First-principles data

At the GGA-PBEsol level, wz-Zn₀.₆₇Mg₀.₃₃O with Y and compensating vacancies on 4.17% and 2.08% of the cation lattice sites, respectively (zero pressure, single Zn₂₉Mg₁₆Y₂O₄₈ SQS realization, uniform (no nucleation or domain walls) switching through the layered hexagonal structure) (remark: the same calculation in r2SCAN+rVV10 missed its lab check; real films switch at far lower fields) shows an intrinsic coercive field from the path's steepest slope (forward) of 9.1 MV/cm and an intrinsic coercive field from the path's steepest slope (backward) of 8.1 MV/cm.

According to GGA-PBEsol, polar Pca2₁ HfO₂ with cation-site fractions of 6.25% La and 6.25% Ta (σ = 0, one Hf₂₈La₂Ta₂O₆₄ SQS supercell, coherent polarization reversal with polar/spacer layer exchange) (remark: the same calculation in r2SCAN+rVV10 missed its lab check; another path to the same state is lower; real films switch at far lower fields) has an intrinsic coercive field from the path's steepest slope (forward) of 12.1 MV/cm and an intrinsic coercive field from the path's steepest slope (backward) of 13.4 MV/cm.

At the LDA level, Sc-doped polar orthorhombic ZrO₂ (Pca2₁) with Sc on 6.25% of cation sites and charge-compensating vacancies on 1.56% of O sites (film orientation (001), biaxial strain -3%, one Zr₃₀Sc₂O₆₃ SQS, switching path: uniform, polar ↔ spacer layer swap) (remark: the same calculation in r2SCAN+rVV10 missed its lab check; real films switch at far lower fields) shows an intrinsic coercive field from the path's steepest slope (forward) of 13.6 MV/cm and an intrinsic coercive field from the path's steepest slope (backward) of 11.8 MV/cm.

At the r²SCAN+rVV10 level, wurtzite Al₀.₆₇Sc₀.₃₃N in which Zn replaces 18.8% of the cations and 6.25% of the N sites are left vacant for charge compensation (zero pressure, single Al₂₃Sc₁₆Zn₉N₄₅ SQS realization, uniform (no nucleation or domain walls) switching through the layered hexagonal structure) (remark: this method missed its lab check; real films switch at far lower fields) shows an intrinsic coercive field from the path's steepest slope (forward) of 12.4 MV/cm and an intrinsic coercive field from the path's steepest slope (backward) of 8.2 MV/cm.

At the GGA-PBEsol level, La,Ga-codoped polar orthorhombic (Pca2_1) Hf₀.₅Zr₀.₅O₂ with La on 6.25% and Ga on 6.25% of the cation sites and compensating vacancies on 3.12% of the O sites (σ = 0, one Hf₁₄Zr₁₄La₂Ga₂O₆₂ SQS supercell, coherent polarization reversal with polar/spacer layer exchange) (remark: the same calculation in r2SCAN+rVV10 missed its lab check; real films switch at far lower fields) shows an intrinsic coercive field from the path's steepest slope (forward) of 8.9 MV/cm and an intrinsic coercive field from the path's steepest slope (backward) of 5.5 MV/cm.

According to GGA-PBEsol, Al,Y-codoped polar orthorhombic (Pca2_1) ZrO₂ with Al on 3.12% and Y on 3.12% of the cation sites and compensating vacancies on 1.56% of the O sites (σ = 0, one Zr₃₀AlYO₆₃ SQS supercell, coherent polarization reversal with polar/spacer layer exchange) (remark: the same calculation in r2SCAN+rVV10 missed its lab check; real films switch at far lower fields) has an intrinsic coercive field from the path's steepest slope (forward) of 7.2 MV/cm and an intrinsic coercive field from the path's steepest slope (backward) of 4.0 MV/cm.

According to r²SCAN, polar orthorhombic (Pca21) ZrO2 with Y on 6.25% of the cation sites and compensating vacancies on 1.56% of the O sites ((001) film at -1% biaxial strain, one quasi-random Zr30Y2O63 cell, uniform polarization reversal with the polar and spacer layers swapping roles) (remark: the same calculation in r2SCAN+rVV10 missed its lab check; real films switch at far lower fields) has an intrinsic coercive field from the path's steepest slope (forward) of 7.6 MV/cm and an intrinsic coercive field from the path's steepest slope (backward) of 5.2 MV/cm.

At the r²SCAN+rVV10 level, polar orthorhombic (Pca2_1) HfO₂, Zr on 75% of cation sites, dopants filling adjacent cation planes in turn, planes normal to the polar phase's c axis (Zr₂₄Hf₈O₆₄ cell at zero stress, coherent polarization reversal in which polar layers become spacers and vice versa) (remark: this method missed its lab check; another path to the same state is lower; real films switch at far lower fields) shows an intrinsic coercive field from the path's steepest slope (forward) of 16.9 MV/cm and an intrinsic coercive field from the path's steepest slope (backward) of 17.0 MV/cm.